Computed values

Compound & Theory & Remark & log10 of the forward rate constant in s⁻¹ at 200 °C & log10 of the forward rate constant in s⁻¹ at 300 °C & log10 of the forward rate constant in s⁻¹ at 400 °C & log10(k_rev/s⁻¹) at 300 °C, per site at unit coverages \\
\hline
*CHC(C)O → *CC(C)O + *H over Ru(10-15) & harmonic transition-state theory on rev-vdW-DF2 & this method missed its lab check on barriers & 7.6 & 8.6 & 9.4 & 7.6 \\